Calculated properties

## TiMnB (P-62m)
r2SCAN results
intensity reflection coefficient at 450 nm: 49 %
intensity reflection coefficient at 550 nm: 47 %
intensity reflection coefficient at 633 nm: 55 %
intensity reflection coefficient at 650 nm: 55 %